* GaCuOS (P21/c), (001) face, 5.9 Å thick: HLE16 valence band maximum below the vacuum level 7.54 eV
* ReCs3O4 (I-42m), (100) face, 16.8 Å thick: r2SCAN valence band maximum below the vacuum level 2.96 eV
* Pb3SSeTe (C2/m), (110) surface, 12.4 Å film: HISS valence band maximum below the vacuum level 5.11 eV
* Bi2SrO4 (R-3m), free-standing 2D crystal, 1L nanosheet: HSE06+D3 valence band maximum below the vacuum level 4.99 eV